## amorphous In-Ga-Zn oxide (In:Ga:Zn = 2:1:1), O atom (bonded to 3 In and 1 Ga; 3.46 Å from the defect) at interstitial H (charge -1; as a hydroxyl; nearest metals Ga at 2.5 Å, Ga at 2.6 Å, In at 2.7 Å, In at 2.7 Å and In at 2.8 Å)
r2SCAN results
remark: not checked against measurements; a learned potential made the glass; metals trap two of the electrons, and in HSE06 such forms are almost never as stable as charge +1; includes a lasting rearrangement of the glass; without the cell's charged background, about 0.2 eV higher per unit of positive charge; with the core hole its sign may differ
ΔE$_{B}$(O 1s, initial state) with respect to the pristine-film O average: -0.12 eV
ΔE$_{B}$(O 1s, initial state) with respect to the same site in the defect-free cell: 0.19 eV

## InGaZnO$_{4}$ (amorphous), O atom (bonded to 1 In, 1 Ga and 2 Zn; 3.63 Å from the defect) at interstitial H (charge +1; as a hydroxyl; nearest metals Ga at 2.3 Å, Zn at 2.5 Å, Zn at 2.5 Å, In at 2.6 Å and Zn at 2.7 Å)
r2SCAN results
remark: not checked against measurements; a learned potential made the glass; without the cell's charged background, about 0.2 eV higher per unit of positive charge; with the core hole its sign may differ
ΔE$_{B}$(O 1s, initial state) with respect to the pristine-film O average: 0.40 eV
ΔE$_{B}$(O 1s, initial state) with respect to the same site in the defect-free cell: 0.18 eV

## In-Ga-Zn oxide (amorphous, 2:2:1 metal atomic ratio), O atom (neighbours Ga at 1.82 Å (which has 4 O), Ga at 1.88 Å (6 O), Ga at 2.07 Å (5 O); 2.54 Å from the defect) at interstitial H (charge -1; as H on metal; nearest metals Ga at 1.8 Å, In at 2.0 Å, In at 2.7 Å, In at 3.0 Å and Ga at 3.0 Å)
r2SCAN results
remark: not checked against measurements; a learned potential made the glass; usually not the lowest form at this charge; without the cell's charged background, about 0.2 eV higher per unit of positive charge; with the core hole its sign may differ
ΔE$_{B}$(O 1s, initial state) with respect to the pristine-film O average: -0.33 eV
ΔE$_{B}$(O 1s, initial state) with respect to the same site in the defect-free cell: -0.47 eV

## amorphous In-Ga oxide (In:Ga = 1:2), O atom (bonded to 1 In and 2 Ga; 2.48 Å from the defect) at interstitial H (charge -1; as H on metal; nearest metals Ga at 1.8 Å, In at 1.9 Å, In at 2.7 Å, Ga at 2.9 Å and Ga at 3.4 Å)
r2SCAN results
remark: not checked against measurements; a learned potential made the glass; usually not the lowest form at this charge; without the cell's charged background, about 0.2 eV higher per unit of positive charge; with the core hole its sign may differ
ΔE$_{B}$(O 1s, initial state) with respect to the pristine-film O average: -0.42 eV
ΔE$_{B}$(O 1s, initial state) with respect to the same site in the defect-free cell: -0.14 eV

## a-Ga-Zn-O (cation ratio Ga:Zn = 5:1), O atom (bonded to 2 Ga and 1 Zn; 3.88 Å from the defect) at an O vacancy holding one H (charge -1; as H on metal; the missing O was bonded to 2 Ga and 2 Zn; nearest metals Ga at 1.4 Å, Ga at 1.7 Å, Ga at 2.1 Å, Ga at 3.0 Å and Ga at 3.6 Å)
r2SCAN results
remark: not checked against measurements; a learned potential made the glass; metals trap two of the electrons, and in HSE06 such forms are almost never as stable as charge +1; without the cell's charged background, about 0.2 eV higher per unit of positive charge; with the core hole its sign may differ
ΔE$_{B}$(O 1s, initial state) with respect to the pristine-film O average: 0.15 eV
ΔE$_{B}$(O 1s, initial state) with respect to the same site in the defect-free cell: -0.14 eV

## amorphous In-Ga-Zn oxide (In:Ga:Zn = 4:1:1), O atom (bonded to 4 In; 2.65 Å from the defect) at an O vacancy holding two H (charge +2; as one H on metal and a hydroxyl; the missing O was bonded to 3 In and 1 Ga; nearest metals In at 2.2 Å, In at 2.2 Å, In at 2.3 Å, Ga at 2.4 Å and In at 3.1 Å)
r2SCAN results
remark: not checked against measurements; a learned potential made the glass; without the cell's charged background, about 0.2 eV higher per unit of positive charge; with the core hole its sign may differ
ΔE$_{B}$(O 1s, initial state) with respect to the pristine-film O average: 0.19 eV
ΔE$_{B}$(O 1s, initial state) with respect to the same site in the defect-free cell: 0.47 eV

## In-Ga-Zn oxide (amorphous, 1:3:2 metal atomic ratio), O atom (bonded to 1 In and 2 Ga; 2.62 Å from the defect) at an O vacancy holding two H (charge 0; as two H on metals; the missing O was bonded to 1 Ga and 3 Zn; nearest metals Ga at 1.8 Å, Zn at 2.0 Å, Zn at 2.2 Å, Zn at 2.2 Å and Ga at 3.0 Å)
r2SCAN results
remark: not checked against measurements; a learned potential made the glass; with the core hole its sign may differ
ΔE$_{B}$(O 1s, initial state) with respect to the pristine-film O average: -0.48 eV
ΔE$_{B}$(O 1s, initial state) with respect to the same site in the defect-free cell: 0.06 eV

## amorphous In-Ga-Zn oxide (In:Ga:Zn = 1:1:2), O atom (bonded to 2 Ga and 1 Zn; 3.41 Å from the defect) at an O vacancy (charge +2; the missing O was bonded to 2 Ga and 1 Zn; nearest metals Ga at 2.1 Å, Zn at 2.4 Å, Zn at 3.1 Å, Ga at 3.2 Å and Zn at 3.5 Å)
r2SCAN results
remark: not checked against measurements; a learned potential made the glass; without the cell's charged background, about 0.2 eV higher per unit of positive charge; with the core hole its sign may differ
ΔE$_{B}$(O 1s, initial state) with respect to the pristine-film O average: -0.17 eV
ΔE$_{B}$(O 1s, initial state) with respect to the same site in the defect-free cell: -0.13 eV